Simulation summary

crystal, space group, system, functional, remark, result
tetragonal Pd5Hg, "P4/mmm, #123", -, r2SCAN, -, mass density 12.77 g/cm^3; mean nearest-neighbour (NN) spacing 2.755 Å; lattice constant a 2.933 Å; unit-cell parameter c 11.08 Å; mean bond length between the Hg site and its 12 nearest neighbours 2.884 Å
Ga4BPAs4, Imm2, +2% biaxial strain in the (100) plane, PBE0, -, calculated smallest direct gap 1.639 eV
triclinic C16H4Cl4N4, "P-1, #2", under 1 GPa, HSE06+D3, -, lattice constant a 5.700 Å; unit-cell parameter b 6.131 Å; unit-cell parameter c 10.20 Å; mass density 1.918 g/cm^3; mean nearest-neighbour (NN) spacing 1.313 Å; shortest center-to-vertex distance in the Cl coordination polyhedron 1.702 Å
tetragonal MnFeGe2, "P4/mmm, #123", -, OFR2, doubtful, formation energy 0.1 eV per atom
Pb2SnS3, Amm2, -, HSE06, -, calculated smallest direct gap 1.246 eV
trigonal TiMoVO6, "P-31c, #163", -, HSE06, -, total magnetic moment per atom 0.3 μB/atom
C3H3BrN2O3, P21/m, -, r²SCAN+D3(BJ), -, lattice constant a 6.800 Å; unit-cell parameter b 6.207 Å; unit-cell parameter c 6.978 Å; mass density 2.297 g/cm^3; mean nearest-neighbour (NN) spacing 1.271 Å; conventional unit cell angle β 106.8 °
tetragonal SrEuHg4Sn4, "P4mm, #99", -, r2SCAN, -, total magnetic moment per atom 0.7 μB/atom